Calculated properties

When Cd1 Hg4 Te8 Zn3 [R3m, #160] is calculated with optB86b-vdW (remark: doubtful: it includes the strain energy of another functional's geometry), the E_f is -0.21 eV atom⁻¹.

When Cd6ZnS7 [R3m] is calculated with hybrid DFT (HSE06), the E_f is -0.80 eV atom⁻¹.

We ran vdW-DF-cx on Ba1 Ni1 O2 S2 Sr2 [P1, #1] (remark: doubtful: it includes the strain energy of another functional's geometry) and found that its E_f is -2.05 eV atom⁻¹.

We ran hybrid DFT (HSE06) on Ba1 Cs1 H6 Ir1 [F-43m, #216] (remark: doubtful: it includes the strain energy of another functional's geometry) and found that its E_f is -0.58 eV atom⁻¹.

When Cu1 Ga2 Pd2 Y1 [P-3m1, #164] is calculated with optB88-vdW, the E_f is -0.64 eV atom⁻¹.

We ran BEEF-vdW on Ca1 Cd3 F8 [Pm-3m, #221] and found that its E_f is -2.75 eV atom⁻¹.

When Ir5 Ta1 [Cmmm, #65] is calculated with mBEEF, the E_f is -0.43 eV atom⁻¹.

We ran hybrid DFT (HSE06) on Ge1 S1 Y2 [R-3m, #166] and found that its E_f is -1.66 eV atom⁻¹.

We ran RPA@r²SCAN on K1 S1 Tl1 [P3m1, #156] and found that its E_f is -0.87 eV atom⁻¹.

When Ca2PdO4 [Cmmm] is calculated with DFT-PBEsol, the E_f is -2.06 eV atom⁻¹.

We ran vdW-DF-cx on Ag7 Si1 [Fm-3m, #225] and found that its E_f is 0.06 eV atom⁻¹.

We ran PET-OMat-S (machine-learned potential) on Mn1 W3 [Cmmm, #65] and found that its E_f is 0.07 eV atom⁻¹.